DFT results

Within HSE06+D3(BJ), TaRbOI₃Br (P1, No. 1) is found to have a bulk elastic modulus of 20 GPa. Within DFT-r2SCAN, Cd₃MgS₂Se₂ (R3m, No. 160) is found to have a minimum optical phonon frequency ω_min at the Γ point (imaginary modes negative) of 29.05 cm⁻¹, an average electronic part of the relative permittivity of 5.447 and an orientationally averaged refractive index in the long-wavelength limit of 2.334.